DFT results

Crystal, System, Functional, Remark, Participation of the named motion in the band [%]
hydroxylated (101) face of α-cristobalite SiO₂ with 4.9 OH nm⁻² present as single silanols, "band of the bend of OH bonded to Si and Zr (mixed with the Si-O stretch of OH bonded to Si; one mode per cell) at the reacting site before the step Zr-O-H* + Hf(NMe2)4 → Zr-O-Hf(NMe2)3* + HNMe2 (earlier: ZrCl4 binds at O-H and loses Cl as HCl, then H2O replaces the grafted group's Cl with OH, releasing HCl (three times)), 1.6 nm² supercell", r2SCAN+rVV10, -, 52
hydroxylated monoclinic HfO₂(1̄11) with terminal and bridging OH densities of 2.3 and 2.3 nm⁻² respectively, "band of the rock of CH3 bonded to N (the highest in wavenumber of 3 such; one mode per cell) at the reacting site after the step O-H* + SiMe2(NMe2)2 → O-SiMe2(NMe2)* + HNMe2, 1.3 nm² supercell", r2SCAN+rVV10, the product may have lower forms, 74
bare Ru(0001) surface, "band of the rock of CH3 bonded to C (mixed with the symmetric N-C stretch of CH bonded to two C and N; the 4th highest in wavenumber of 5 such; one mode per cell) at the reacting site after the step SiH3(NiPr2) → SiH3* + NiPr2*, 1.0 nm² supercell", r2SCAN+rVV10, the product may have lower forms, 58